crystal	symmetry	case	theory	remark	result	measured
K2CuSbCl6	Fm-3m, #225	-	r2SCAN+rVV10	-	magnetic moment per atom 0.00 Bohr magnetons per atom	-
Cu2WTe4	I-42m	-	r2SCAN+rVV10 with independent particles and HSE06's gap, where absorption reaches 1 per μm	by direct transitions alone, 0.23 eV above the indirect gap	photon energy at α = 1 × 10⁴ cm⁻¹ 1.34 eV	-
beta-hafnium chloronitride	-	-	r2SCAN+D4	-	D_calc 7.35 g/cm3	-
cadmium indium telluride	I4/m, #87	-	HSE06	-	calculated minimum direct energy gap 1.20 eV	CdIn2Te4 (I-4): smallest direct gap = 1.25 eV
NaCaSb	F-43m, #216	-	G₀W₀@r2SCAN	-	smallest direct energy gap from single-shot GW with r²SCAN orbitals and eigenvalues 2.91 eV; energy difference between the lowest direct and fundamental quasiparticle gaps (G₀W₀, r²SCAN starting point) 0.17 eV	-
AgAl2SbTe2	I-4m2, #119	-	HSE06	-	calculated minimum direct energy gap 1.39 eV	-
ordered Mg0.25Hg0.75	Pm-3m, #221	-	r2SCAN	-	magnetic moment per atom 0.00 Bohr magnetons per atom	-
CoBe4	P-3m1, #164	-	r2SCAN	-	formation enthalpy 0.05 eV atom⁻¹	-
Y3GePo2	P-3m1, #164	-	r2SCAN+rVV10	-	formation enthalpy -1.25 eV atom⁻¹	-
BaZnTe2O7	Ama2, #40	-	r2SCAN	-	hole effective mass in the heaviest direction 26 m₀; energy separation between the highest and second-highest valence bands at the VBM k-point 0.08 eV; minimum direct CB1–CB2 splitting near the CBM 0.68 eV; smallest energy separation to the next band among states near the valence band maximum 0.00 eV; energy of the lowest opposite-spin conduction state above the conduction band minimum 0.00 eV; magnitude of the exchange splitting of the valence band edge 0.00 eV	-
KCa2YO4	Cmmm	-	r2SCAN+rVV10	-	volume 14.7 Å³/atom	-
K2LiBP2	P21/c, #14	-	r2SCAN+rVV10	-	dn_avg/dP 33.17 10⁻³ per GPa; stress-optical constant C_max 36.07 per TPa; max. AOFM for longitudinal acoustic waves 48.65 10⁻¹⁵ s³/kg; maximum Brillouin figure of merit n⁷p²/(ρv) 1906 10⁻⁹ m² s/kg	-
α-V2O5	Pmmn	-	r2SCAN	-	static dielectric constant ε0 16.6	static permittivity = 13.84
CuTeSe	Pmn21	-	r2SCAN+rVV10	-	magnetic moment per atom 0.00 Bohr magnetons per atom	-
Rb2W4O13	P6, #168	-	HSE06	-	calculated minimum direct energy gap 4.05 eV; calculated Eg (with SOC) 3.50 eV	-
NaCaYSe3	Imm2, #44	start: r²SCAN	G₀W₀@r2SCAN	-	smallest direct energy gap from single-shot GW with r²SCAN orbitals and eigenvalues 3.64 eV; energy difference between the lowest direct and fundamental quasiparticle gaps (G₀W₀, r²SCAN starting point) 0.34 eV	-